DFT results

β-Si3N4(0001) with 6.0 NH2/nm² and 6.0 NH/nm², band of the scissor of NH2 bonded to Hf (mixed with the scissor of NH2 bonded to Hf and Si; 2 modes per cell) at the reacting site after the step N-HfCl(NH2)2* + NH3 → N-Hf(NH2)3* + HCl (earlier: HfCl4 binds at N-H and loses Cl as HCl, then NH3 replaces the grafted group's Cl with NH2, releasing HCl (twice)), 1.5 nm² cell by r²SCAN+rVV10 (remark: the product may have lower forms) → share of the named motion in the band 72 %